## monoclinic C₄MnNS₅ (C2/c, #15), at a pressure of 2 GPa
DFT-LDA results
electron effective mass: 2.05 m0

## trigonal AlAsSSi (P3m1, #156), +1% biaxial strain parallel to (0001), zero out-of-plane strain
rMGGAC results
electron effective mass: 0.63 m0

## CaCdMo2O8 (I-4)
GGA-PBEsol results
electron effective mass: 1.11 m0

## rhombohedral Cu₆F₈Sr (R3̄, #148), +2.25% biaxial strain parallel to (0001), zero out-of-plane strain
r2SCAN meta-GGA results
electron effective mass: 1.05 m0